DFT results

formula  space group  functional  result
Hf4Ti2RhIr5Bi2Sb4  P-4m2  r2SCAN with the gap of HSE06, with independent particles  film extinction coefficient at 365 nm 2.46; n (film, λ = 365 nm) 4.07
In6Te11Se4  Cm  r2SCAN+rVV10  K_0 23 GPa